Simulation summary

Q: What does r²SCAN+rVV10 with HSE06 band edges give for trigonal SnSe2(0001) covered by hexagonal WSe2(0001)?
A: The valence offset (film less substrate) is 0.955 eV and the conduction offset (film less substrate) is 1.10 eV.

Task: estimate the r²SCAN+rVV10 result for a TiAl3-type NbGa3(112)/monoclinic ScTaO4(110) junction, lattice match 3.
Answer: shortest distance across 2.03 Å and interface dipole 0.169 eV

Task: estimate the r²SCAN+rVV10 result for rock-salt lead telluride.
Answer: shear modulus 28 GPa and Young's modulus 69 GPa
Measurements on it find a shear modulus of 21.1 GPa (300 K, from measured sound speeds, ultrasonic pulse-echo) and a Young's modulus of 58 GPa.

Q: What does r²SCAN+rVV10 give for a rhombohedral Ga2O3(0001)/rhombohedral Sb2Te3(0001) junction?
A: The work of separation is 0.427 J/m², the shortest distance across is 2.91 Å and the interface dipole is 0.845 eV.

Task: estimate the r²SCAN+rVV10 with HSE06 band edges result for monoclinic Lu2SiO5(10-1) covered by trigonal La2O3(0001).
Answer: valence offset (film less substrate) 0.834 eV and conduction offset (film less substrate) -0.409 eV

Task: estimate the r²SCAN+rVV10 result for an α-GaF3(01-12)/tetragonal CuInSe2(101) junction.
Answer: work of separation 0.536 J/m², shortest distance across 2.21 Å and interface dipole 1.89 eV

Task: estimate the r²SCAN+rVV10 with HSE06 band edges result for the NaCl-type NdS(100)/hexagonal WS2(0001) contact (remark: this method failed a lab check: a barrier's change between two metals on one substrate; 4f levels left out).
Answer: electron barrier 0.409 eV and hole barrier 1.09 eV

Task: estimate the r²SCAN+rVV10 result for the 2D heterostructure MoTeS/Mo0.25W0.75Se2.
Answer: binding energy 17.6 meV/Å², spacing 3.43 Å and interface dipole 0.0882 eV

Task: estimate the DFT-r2SCAN result for Ge(111) with an Er5Si3 overlayer.
Answer: interface energy -0.552 J/m²

Task: estimate the r²SCAN+rVV10 with HSE06 band edges result for anosovite-type Ta3N5(001) covered by rhombohedral InSe(0001).
Answer: valence offset (film less substrate) -0.618 eV and conduction offset (film less substrate) -1.73 eV

Task: estimate the HSE06 with spin–orbit coupling result for InAs0.6875P0.3125/InP on InP(001).
Answer: electron barrier from the first layer into the second 0.324 eV, hole barrier from the first layer into the second 0.430 eV, calculated first layer's gap 0.631 eV and calculated second layer's gap 1.38 eV

Task: estimate the DFT-r2SCAN result for HfMnGe in #62.
Answer: smallest cell that fits Si(001) within 2% 30 Å² and strain at the best simple match to Si(001) 1.0 %